DFT results

crystal, symmetry, system, theory, remark, result
ordered LiI0.5Br0.5, "I-42d, no. 122", -, vdW-DF-cx, -, ΔH_f -1.7 eV per atom
ZnAg3, Pm-3m, -, HSE06, without LO-TO splitting, highest Γ-point phonon frequency 161 cm^-1
ordered Al2Se1.5S1.5, "Cm, no. 8", -, rVV10, without LO-TO splitting, highest Γ-point phonon frequency 481 cm^-1
BeInAlS4, I-4, -, LDA, -, ΔH_f -1.0 eV per atom
Co1 Fe1 Si1 W1, "F-43m, no. 216", at the lattice parameters of NbFeCoSi, r2SCAN, without LO-TO splitting, highest Γ-point phonon frequency 279 cm^-1
Ge1 O8 Sn1 Zr2, "I-4, no. 82", -, N12, -, ΔH_f -2.6 eV per atom
Hg3 S1 Se1 Te1, "Imm2, no. 44", -, PET-OMat-S (machine-learned potential), without LO-TO splitting, highest Γ-point phonon frequency 200 cm^-1
Pt3S4Te2, C2/m, -, r2SCAN+rVV10, doubtful: it includes the strain energy of another functional's geometry, ΔH_f -0.4 eV per atom
Mo1 Ti1 Zn4, "P4/mmm, no. 123", -, MACE-MPA-0 (machine-learned potential), doubtful: it relaxed to a cell whose proportions differ from the given one's by over 8%, C44 95.60 GPa; Poisson's ratio (Voigt–Reuss–Hill average) 0.330; longitudinal acoustic velocity (polycrystalline average) 5.047 km/s; transverse sound velocity v_t of the polycrystalline aggregate 2.544 km/s; Debye temperature derived from elastic moduli 347.1 K
Mo5 Ta1, "Cmmm, no. 65", -, optB88-vdW, -, DOS within ~0.2 eV of E_F 0.540 states/eV per atom
Mg1 Se3 Te2 Zn4, "R3m, no. 160", (0001) plane strained biaxially by -1%, r2SCAN, -, E(ε) − E(0) 1.745 meV per atom; mean in-plane stress σ_∥ (positive = tensile) -1.101 GPa
HfZr4Ag, P4/mmm, -, PBEsol, -, ρ(300 K) 71 micro-ohm cm
KScHf2O6, Imm2, -, HSE06+BSE, -, E_B of the lowest-lying direct exciton 0.755 eV; first bright exciton energy E_X 5.058 eV; refractive index at 589 nm including excitonic effects 2.078
I1 La1 O4 Sb2, "P4/mmm, no. 123", -, r2SCAN, -, D_calc 6.440 g/cc; average nearest-neighbor distance ⟨d_NN⟩ 2.404 angstrom; lattice constant a 3.910 angstrom; c lattice constant 9.669 angstrom; average distance from the Sb site to its 4 nearest neighbors 2.190 angstrom
Au1 Cu1 Sc2, "Fm-3m, no. 225", -, PBEsol, without LO-TO splitting, highest Γ-point phonon frequency 231 cm^-1
Li2InRhO4, P2/m, -, r2SCAN, without LO-TO splitting, highest Γ-point phonon frequency 528 cm^-1